1. AlP (F-43m) with Mg on 6.25% of the Al sites (1.5×10²¹ cm⁻³), periodic array of neutral dopants, at the undoped r2SCAN lattice, no spin-orbit coupling: HSE06 on r2SCAN geometries (remark: this method missed its lab check) theoretical change in E_g with doping (host-like valence edge to host-like conduction edge) -0.054 eV
2. bulk AlSb (F-43m) in which 3.12% of the aluminum sites are occupied by cadmium (impurity density 5.4×10²⁰ cm⁻³), periodic array of neutral dopants, at the undoped r2SCAN+rVV10 lattice, no spin-orbit coupling: TASK on r2SCAN geometries (remark: the same calculation in HSE06 missed its lab check) theoretical change in E_g with doping (host-like valence edge to host-like conduction edge) -0.072 eV
3. MgZnO2 (Pmc21) with Hf on 3.12% of the Mg sites (6.6×10²⁰ cm⁻³), ordered alloy, periodic array of neutral dopants, at the undoped r2SCAN lattice, no spin-orbit coupling: r²SCAN (remark: the same calculation in HSE06 missed its lab check) theoretical change in E_g with doping (host-like valence edge to host-like conduction edge) -0.081 eV
4. BAs:Mg (F-43m, [Mg] = 1.1×10²¹ cm⁻³, 3.12% of the B sublattice), periodic array of neutral dopants, at the undoped r2SCAN lattice, no spin-orbit coupling: r²SCAN (remark: the same calculation in HSE06 missed its lab check) theoretical change in E_g with doping (host-like valence edge to host-like conduction edge) -0.178 eV
5. BAs:S (F-43m, [S] = 1.1×10²¹ cm⁻³, 3.12% of the As sublattice), periodic array of neutral dopants, at the undoped r2SCAN lattice, no spin-orbit coupling: HSE06 on r2SCAN geometries (remark: this method missed its lab check) theoretical change in E_g with doping (host-like valence edge to host-like conduction edge) -0.030 eV
6. Y-substituted InGaZnO₄ (R3m, 11.1% of the In sublattice, 1.4×10²¹ cm⁻³), crystal with Ga and Zn in separate layers, periodic array of neutral dopants, at the undoped r2SCAN lattice, no spin-orbit coupling: HSE06 on r2SCAN geometries (remark: this method missed its lab check) theoretical change in E_g with doping (host-like valence edge to host-like conduction edge) 0.149 eV
7. GaAs (F-43m) with F on 6.25% of the As sites (1.4×10²¹ cm⁻³), periodic array of neutral dopants, at the undoped r2SCAN lattice, site symmetry mm2, no spin-orbit coupling: HSE06 on r2SCAN geometries (remark: not checked against measurements; the host is distorted throughout the cell; other states lie between the host-like edges) theoretical change in E_g with doping (host-like valence edge to host-like conduction edge) 0.355 eV, theoretical bandgap from the top of the filled bands to the bottom of the empty bands in the doped cell, on the sampled k-mesh 1.427 eV
8. S_N-doped cubic BN (F-43m) at 6.25% N-site occupancy (5.3×10^21 cm^-3), periodic array of neutral dopants, at the undoped r2SCAN lattice, no spin-orbit coupling: HSE06 on r2SCAN geometries (remark: this method missed its lab check) theoretical change in E_g with doping (host-like valence edge to host-like conduction edge) -0.605 eV
9. GaP (F-43m) with Se on 6.25% of the P sites (1.5×10²¹ cm⁻³), periodic array of neutral dopants, at the undoped r2SCAN lattice, no spin-orbit coupling: HSE06 on r2SCAN geometries (remark: this method missed its lab check) theoretical change in E_g with doping (host-like valence edge to host-like conduction edge) -0.070 eV
10. GaN (hexagonal, P63mc) with 2.78% Mn occupancy on the Ga site (1.2×10²¹ cm⁻³), periodic array of neutral dopants, at the undoped r2SCAN lattice, site symmetry 3m, no spin-orbit coupling: LAK on r2SCAN geometries (remark: not checked against measurements) theoretical change in E_g with doping (host-like valence edge to host-like conduction edge) 0.131 eV
11. bulk GaAs (F-43m) in which 3.12% of the arsenic sites are occupied by phosphorus (impurity density 6.9×10²⁰ cm⁻³), periodic array of neutral dopants, at the undoped r2SCAN lattice, no spin-orbit coupling: LAK on r2SCAN geometries (remark: the same calculation in HSE06 missed its lab check) theoretical change in E_g with doping (host-like valence edge to host-like conduction edge) 0.010 eV
12. P63mc 4H-SiC with 2.78% Mn occupancy of the Si sublattice (1.3×10²¹ cm⁻³), periodic array of neutral dopants, site beside 4 C (quasi-cubic), at the undoped r2SCAN lattice, site symmetry 3m, no spin-orbit coupling: r²SCAN (remark: not checked against measurements; another form is close in energy, and other methods may prefer it) theoretical change in E_g with doping (host-like valence edge to host-like conduction edge) 0.081 eV
13. In₂O₃ in the Ia-3 structure with 3.12% substitution of In by Se (9.5×10²⁰ cm⁻³), periodic array of neutral dopants, site beside 6 O, at the undoped r2SCAN lattice, site symmetry 1, no spin-orbit coupling: HSE06 on r2SCAN geometries (remark: this method missed its lab check; another form is close in energy, and other methods may prefer it) theoretical change in E_g with doping (host-like valence edge to host-like conduction edge) 0.086 eV
14. P-4m2 GaAlAs₂ with 6.8×10²⁰ C atoms/cm³ occupying 3.12% of the As positions, ordered alloy, periodic array of neutral dopants, at the undoped r2SCAN lattice, no spin-orbit coupling: TASK on r2SCAN geometries (remark: the same calculation in HSE06 missed its lab check) theoretical change in E_g with doping (host-like valence edge to host-like conduction edge) -0.040 eV
15. tellurium-doped 2H-MoSe₂ (P63/mmc) at a doping level of 6.7×10²⁰ atoms/cm³ (2.08% Se-site substitution), bulk layered crystal, periodic array of neutral dopants, at the undoped r2SCAN+rVV10 lattice, no spin-orbit coupling: r2SCAN on r2SCAN+rVV10 geometries (remark: the same calculation in HSE06 missed its lab check) theoretical change in E_g with doping (host-like valence edge to host-like conduction edge) -0.018 eV
16. GaP (F-43m) with Si on 1.56% of the Ga sites (3.9×10²⁰ cm⁻³), periodic array of neutral dopants, at the undoped r2SCAN lattice, no spin-orbit coupling: r²SCAN (remark: the same calculation in HSE06 missed its lab check) theoretical change in E_g with doping (host-like valence edge to host-like conduction edge) -0.043 eV
17. BAs:Si (F-43m, [Si] = 2.3×10²¹ cm⁻³, 6.25% of the As sublattice), periodic array of neutral dopants, at the undoped r2SCAN lattice, no spin-orbit coupling: LAK on r2SCAN geometries (remark: the same calculation in HSE06 missed its lab check) theoretical change in E_g with doping (host-like valence edge to host-like conduction edge) -0.075 eV
18. BAs (F-43m) with Zn on 6.25% of the B sites (2.3×10²¹ cm⁻³), periodic array of neutral dopants, at the undoped r2SCAN lattice, no spin-orbit coupling: LAK on r2SCAN geometries (remark: the same calculation in HSE06 missed its lab check) theoretical change in E_g with doping (host-like valence edge to host-like conduction edge) -0.272 eV
19. bulk GaSb (F-43m) in which 1.56% of the gallium sites are occupied by tin (impurity density 2.7×10²⁰ cm⁻³), periodic array of neutral dopants, at the undoped r2SCAN+rVV10 lattice, no spin-orbit coupling: LAK on r2SCAN geometries (remark: the same calculation in HSE06 missed its lab check) theoretical change in E_g with doping (host-like valence edge to host-like conduction edge) -0.028 eV
20. α-phase Ga₂O₃ (space group R-3c) with 3.12% of the Ga atoms replaced by Ge (1.3×10²¹ cm⁻³), periodic array of neutral dopants, at the undoped r2SCAN lattice, no spin-orbit coupling: r²SCAN (remark: the same calculation in HSE06 missed its lab check) theoretical change in E_g with doping (host-like valence edge to host-like conduction edge) -0.101 eV
21. P-4m2 InAlP₂ with 6.8×10²⁰ Sn atoms/cm³ occupying 6.25% of the In positions, ordered alloy, periodic array of neutral dopants, at the undoped r2SCAN lattice, no spin-orbit coupling: TASK on r2SCAN geometries (remark: not checked against measurements; the band edge that is followed isn't the host's outermost in this method; its carriers are neither clearly free nor bound) theoretical change in E_g with doping (host-like valence edge to host-like conduction edge) -0.038 eV
22. bulk GaP (F-43m) in which 3.12% of the phosphorus sites are occupied by sulfur (impurity density 7.7×10²⁰ cm⁻³), periodic array of neutral dopants, at the undoped r2SCAN lattice, no spin-orbit coupling: HSE06 on r2SCAN geometries (remark: this method missed its lab check) theoretical change in E_g with doping (host-like valence edge to host-like conduction edge) -0.017 eV
23. P-4m2 Si₃Ge with 1.9×10²⁰ Al atoms/cm³ occupying 0.521% of the Si positions, ordered alloy, periodic array of neutral dopants, site beside 2 Si and 2 Ge, at the undoped r2SCAN lattice, site symmetry mm2, no spin-orbit coupling: TASK on r2SCAN geometries (remark: the same calculation in HSE06 missed its lab check; another form is close in energy, and other methods may prefer it) theoretical change in E_g with doping (host-like valence edge to host-like conduction edge) -0.031 eV
24. 2H-phase WS₂ (P63/mmc) with 3.12% V-for-W substitution (dopant concentration 5.7×10²⁰ cm⁻³), bulk layered crystal, periodic array of neutral dopants, at the undoped r2SCAN+rVV10 lattice, no spin-orbit coupling: LAK on r2SCAN+rVV10 geometries (remark: the same calculation in HSE06 missed its lab check) theoretical change in E_g with doping (host-like valence edge to host-like conduction edge) -0.048 eV